crystal & case & method & remark & α_iso (static, electronic) [Å3] \\
\hline
gaseous SiF3(OSiH3) & name: trifluoro(siloxy)silane & ωB97M-V without VV10//ωB97X-D3(BJ) & not checked against measurements & 7.47 \\
gaseous COF2 & name: carbonyl fluoride & ωB97M-V without VV10//ωB97X-D3(BJ) & not checked against measurements & 2.78 \\